{"compound": "N on O's site near the interface of amorphous Al2O3 on amorphous In3GaZn2O8", "system": "2.4 Å into the amorphous In3GaZn2O8 from interface 1, at a site bonded to 2 Ga + 1 Zn", "method": "HSE06", "remark": "one site in one model; a metastable level; the glass itself may hold the carrier; includes a wider rearrangement of the stack; not converged with the cell's size; its depth differs with its charge; this method missed its lab check; includes rebonding", "vertical trap level ET − EV(a-In₃GaZn₂O₈) for charge +4 → +5 [eV]": 0.46, "E(q = +5, geometry of q = +4) − E(q = +5, relaxed geometry) [eV]": 1.57, "configuration coordinate displacement ΔQ for the +5/+4 transition [amu^½ Å]": 7.0}
{"compound": "ditantalum nitride", "space_group": "P3̄m1", "system": "suspended 0.47 nm diameter [21̄1̄0]-oriented nanowire, 4 atoms per unit cell, composition Ta₂N₂", "method": "RPBE on rescaled r²SCAN geometries", "remark": "not checked against measurements", "excess energy over the bulk crystal (0 K, surplus atoms referred to N2) [eV/atom]": 1.251, "excess energy per nominal surface area (0 K, surplus atoms referred to N2) [J/m²]": 1.73}
{"compound": "Nb diffusion along the coincidence-site-lattice interface between Mo(110) and Ti-terminated TiN(111)", "system": "commensurate 14:13 interface supercell, rotated 0.8°, TiN strained 0.2%/-2.7%", "method": "PBEsol", "remark": "the same calculation in r2SCAN missed its lab check; an idealized interface", "energy barrier for migration along [1̄11] of the pair formed by Nb on a Mo site and a Mo vacancy [eV]": 1.35, "energy barrier for migration along [11̄2] of the pair formed by Nb on a Mo site and a Mo vacancy [eV]": 1.35}
{"compound": "aluminum at the [11̄0] tilt Σ3 (111) symmetric coincidence-site-lattice grain boundary in BCC W", "system": "solute on the W site 2.9 Å away from the interface plane, boundary area of 0.70 nm² per solute atom", "method": "r²SCAN", "remark": "this method missed its lab check", "energy change on moving the solute from a substitutional site in bulk W to the segregation site [eV]": 0.10}
{"compound": "single Co interstitial in a-C:H with 36% H content", "system": "charge: 0, configurational average over supercells", "method": "PBEsol on r²SCAN geometries", "remark": "not checked against measurements; the glass is a bond-switching model; charge or spin leaves the guest in some cells; the glass settles at the lowest site, which raises the barrier; a lower path may be missing", "diffusion barrier for 10 Å of travel starting at the global-minimum site [eV]": 2.26}
{"compound": "the transition state of the gas-phase protolysis Hf(NH2)Cl3 + NH3 → Hf(NH2)2Cl2 + HCl", "system": "singlet path", "method": "ωB97X-D3(BJ)", "H···Cl separation in the nascent bond [Å]": 1.29, "Mayer bond order of the forming H-Cl bond": 0.95}
{"compound": "amorphous mixed oxide of indium, gallium and zinc in the atomic proportions 1:3:2", "system": "O atom (bonded to 1 Ga and 2 Zn; 3.16 Å from the defect) at an O vacancy (charge 0; the missing O was bonded to 1 In, 1 Ga and 2 Zn; nearest metals In at 1.5 Å, Zn at 1.8 Å, Ga at 2.0 Å, Zn at 2.5 Å and Ga at 3.6 Å)", "method": "r²SCAN", "remark": "not checked against measurements; a learned potential made the glass; with the core hole its sign may differ", "O 1s binding energy shift without final-state effects, relative to the O average in the defect-free film [eV]": -0.67, "O 1s binding energy shift without final-state effects, relative to the same atom in the absence of the defect [eV]": 0.04}
{"compound": "CoCp(CO)2 adsorbed on bare β-Si3N4(0001)", "system": "coverage 0.67 per nm², intact", "method": "ωB97M-V//r²SCAN+rVV10", "remark": "not checked against measurements; the surface is metastable, as it has a lower form", "E_ads (negative for stable adsorption) [eV]": -6.46}
{"compound": "non-crystalline Al₂O₃ with 7.2 F atoms per square nanometre", "system": "ligand transfer F* + HI → I* + HF, which hands I to a top Al atom (originally bonded to 2 O and 2 F), surface unit cell of 1.11 nm²", "method": "transition-state theory on r²SCAN+rVV10", "remark": "this method missed its lab check on barriers; a lower path may exist; one patch of a glass that a learned potential made; the barrier may be largely the molecule's release from another site; the surface is metastable, as it has a lower form", "log10 of the rate per empty site in s⁻¹ for gas-phase reactant at 1 Torr crossing the barrier at 150 °C": -1.0, "log10 of the rate per empty site in s⁻¹ for gas-phase reactant at 1 Torr crossing the barrier at 250 °C": -0.3, "log10 of the rate per empty site in s⁻¹ for gas-phase reactant at 1 Torr crossing the barrier at 350 °C": 0.1, "log10 of the kinetic constant in s⁻¹ for the adsorbed molecule passing over the barrier at 150 °C": 2.8, "log10 of the kinetic constant in s⁻¹ for the adsorbed molecule passing over the barrier at 250 °C": 4.6, "log10 of the kinetic constant in s⁻¹ for the adsorbed molecule passing over the barrier at 350 °C": 5.8}
{"compound": "zinc blende gallium arsenide", "space_group": "F4̄3m", "system": "Sn atom occupying a Ga lattice site adjacent to a S atom occupying an As lattice site (SnGa–SAs), charge 0, C3v symmetry, local vibrational mode: the only one, 2-fold degenerate", "method": "r²SCAN", "remark": "the structure may be metastable in r2SCAN", "harmonic frequency shift Δω for ³⁴S relative to ³²S at the defect's sulfur site [1/cm]": -6.6}
{"compound": "amorphous In-Ga-Zn oxide (In:Ga:Zn = 2:1:3)", "system": "Zn atom (bonded to 4 O; 3.98 Å from the defect) (the higher in shift of 2 such) at an O vacancy (charge +2; the missing O was bonded to 3 In and 1 Zn; nearest metals In at 2.2 Å, Zn at 2.4 Å, In at 2.4 Å, In at 2.5 Å and Zn at 2.8 Å)", "method": "r²SCAN", "remark": "not checked against measurements; a learned potential made the glass; without the cell's charged background, about 0.2 eV higher per unit of positive charge; with the core hole its sign may differ", "Zn 1s binding energy shift without final-state effects, relative to the Zn average in the defect-free film [eV]": 0.52, "Zn 1s binding energy shift without final-state effects, relative to the same atom in the absence of the defect [eV]": -0.07}
{"compound": "α-tin monoxide", "space_group": "P4/nmm", "system": "Sn vacancy defect adjacent to a F atom occupying an O lattice site (VSn–FO), charge -1, atom: O with 3 Sn at 2.10 to 2.12 Å, 2.4 Å from the defect", "method": "PBEsol ΔSCF on r²SCAN geometries", "remark": "such values missed their lab check", "O 1s core-level binding energy shift from the defect-free crystal [eV]": -0.61}